Computed values

Zn_Al point defect close to the interface of amorphous Al2O3 on amorphous InGa3Zn2O8 (layer: amorphous Al2O3, distance from interface 2: 1.3 Å, bonded atoms: 4 O) was studied in TASK (remark: one site in one model; one charge is only metastable; the glass itself may hold the carrier; involves a charge at which the stack's own anions bond to each other; a charge may be bound only by the small cell; the same calculation in HSE06 missed its lab check), where its transition level above valence band of amorphous InGa3Zn2O8 (+1/0) equals -0.74 eV.
interstitial oxygen near the interface between amorphous HfO2 and the underlying amorphous InGa3Zn2O8 (0.1 Å from interface 2 on the a-HfO2 side, q = +2: 1 In + 2 O neighbours, q = -2: 2 Ga + 1 In + 1 Zn neighbours) was studied in HSE (remark: one site in one model; a metastable level; the defect moves or rebonds away from this site; this method missed its lab check), where its transition level above valence band of amorphous InGa3Zn2O8 (-1/-2) equals 1.59 eV, its transition level below conduction band of amorphous InGa3Zn2O8 (-1/-2) equals 1.27 eV, its transition level above valence band of amorphous HfO2 (-1/-2) equals 1.46 eV and its transition level below conduction band of amorphous HfO2 (-1/-2) equals 4.10 eV.